Simulation summary

Q: What does DFT-PBEsol give for the gallium monovacancy (V_Ga) in rhombohedral ZnInGaO$_{4}$ (space group R3m) (ordered model, charge -3) (remark: its small supercell probably lowers the symmetry; a lower structure may have been missed; this charge state may not be the stable one)?
A: The oxygen–vacancy separation for the 3 closest oxygen atoms is 2.06 Å, the vacancy–O distance (4th nearest O atom) is 2.08 Å and the vacancy–O distance (5th nearest O atom) is 2.69 Å.

Q: What does DFT-PBEsol give for the oxygen monovacancy (V_O) in monoclinic ZrO$_{2}$ (fourfold O site, charge +2) (remark: a lower structure may have been missed; this charge state may not be the stable one)?
A: The vacancy–O distance (4th nearest O atom) is 2.50 Å.

Task: estimate the DFT-r2SCAN result for the beryllium monovacancy (V_Be) in wurtzite BeO (charge -2) (remark: a lower structure may have been missed; this charge state may not be the stable one).
Answer: oxygen–vacancy separation for the 3 closest oxygen atoms 1.82 Å and vacancy–O distance (4th nearest O atom) 1.84 Å